Cs2ZrCl8 [No. 12] by r2SCAN+rVV10 => VB1–VB2 splitting 0.02 eV
RaSc2Si3O10 [P21/m] by DFT-r2SCAN => zz component of the Ra electric-field-gradient tensor in its principal axis system 29.5 ×10²¹ V/m², Ra-site field-gradient asymmetry parameter 0.22, zz component of the Sc electric-field-gradient tensor in its principal axis system 2.35 ×10²¹ V/m², Sc-site field-gradient asymmetry parameter 0.92, Sc quadrupolar coupling magnitude 12.5 MHz, frequency of the uppermost Sc NQR line 2.44 MHz
Ru6Cu3Sb8 [No. 164] by DFT-r2SCAN => Drude plasma energy ħΩ_p 1.38 eV, square root of the mean-square Fermi velocity 1.65 ×10⁵ m/s, product of resistivity and mean free path 48.8 ×10⁻¹⁶ Ω m², lowest free-carrier plasma energy 1.07 eV, maximum plasma energy ħω_p 1.84 eV, resistivity × MFP along the best axis 26.2 ×10⁻¹⁶ Ω m²
SrAu5 [No. 191] by DFT-r2SCAN => Drude plasma energy ħΩ_p 6.20 eV, square root of the mean-square Fermi velocity 9.79 ×10⁵ m/s, product of resistivity and mean free path 13.3 ×10⁻¹⁶ Ω m², lowest free-carrier plasma energy 5.12 eV, maximum plasma energy ħω_p 7.94 eV, resistivity × MFP along the best axis 8.96 ×10⁻¹⁶ Ω m²